Simulation summary

DFT (PBEsol) run on CrAu4Mg3 (space group I4/mmm) (remark: not the ground state) finished: electronic density of states near the Fermi level (within about 0.2 eV) = 0.413 states/eV per atom, spin polarisation near the Fermi level = 25.32 %, maximum local spin moment = 3.492 μ_B
HSE06 hybrid DFT run on In2GeS (space group Pmn21), at 6 GPa finished: computed energy gap = 0.00 eV